First-principles data

When V_O near the m-ZrO2(001)/a-SiO2 interface (1.8 Å from interface 2 on the m-ZrO2 side, 3-fold Zr-coordinated site) is calculated with TASK (remark: one site in one model; not converged with the cell's size; the same calculation in HSE06 missed its lab check), the (+2/+1) charge transition level above the VBM of monoclinic ZrO2 is 3.70 eV.